Simulation summary

V3Co2Ga2 (R-3m), Mo substituting for V (next to 4 Co, 6 Ga and 4 V), 1 in 12
functional: r²SCAN+rVV10
remark: doubtful: it includes the strain energy of another functional's geometry
substitution energy E_sub: 0.46 eV

Y4InGaO (Pm)
functional: DFT-PBEsol
electronic density of states near the Fermi level (within about 0.4 eV): 0.653 states/eV per atom
energy relative to the composition-weighted average of Y4In2O and Y4Ga2O in their P21/m forms: 12.97 meV/atom

YMnSiN, thin film exposing the (100) face, about 7 Å thick (on the ordered crystal's own axes), with Co for the outermost Mn
functional: DFT-r2SCAN
electronic density of states near the Fermi level (within about 0.2 eV): 0.301 states/eV per atom
spin polarisation near the Fermi level: -39.14 %
maximum atom-resolved spin moment: 2.430 μB

ordered Ga0.75Al0.25P0.75Sb0.25 (Amm2), Sb_Al^0, 32-atom cell
functional: DFT-r2SCAN
average outward movement of the atoms coordinating the defect site: 0.220 Å
max. displacement of host atoms: 0.340 Å

Ga6Sn(101) (P4/nbm), 9.4 Å film
functional: DFT-PBEsol
calculated band gap: 0.00 eV

Ti2Al(10-10) (P63/mmc), 15.6 Å film
functional: HSE12s
calculated band gap: 0.00 eV

Sc2S3 (C2/c), V_Sc^0 (site 1 of 2), 30-atom cell, Sc-rich
functional: DFT-HSE06
remark: doubtful: it includes the strain energy of another functional's geometry
E_f: 9.68 eV

Ca3LaAu4 (Im-3m), La_Au^0, 32-atom cell
functional: DFT-PBEsol
electronic density of states near the Fermi level (within about 0.4 eV): 0.658 states/eV per atom